First-principles data

formula  symmetry  method  volume per atom [Å3/atom]
AuYLaGe  Amm2, no. 38  optB86b-vdW  25.4